Simulation summary

formula; case; method; remark; d(N–C) [angstrom]; N–Al(surf) bond length [angstrom]; height above the topmost non-hydrogen atom of the adsorbate-free surface [angstrom]
clean amorphous Al2O3; N atom (bonded to 2 C, and to Al of the surface) of intact adsorbed pyridine, coverage 0.90 × 10¹⁴ cm⁻²; r2SCAN+rVV10; "one small patch, and a learned potential made the glass; a bond of the surface opens"; 1.35; 2.00; 0.6